DFT results

According to r2SCAN, Sc5GeTe4 (I4/m) has a high-frequency edge of the phonon DOS of 257 cm⁻¹, an average phonon frequency ⟨ω⟩ of 144 cm⁻¹, a Debye temp. (from avg. phonon frequency) of 277 K, a maximum phonon gap of 34 cm⁻¹, a zero-point energy of 26.8 meV atom⁻¹ and a specific heat capacity at constant volume c_V (T = 298 K) of 0.295 J/g·K.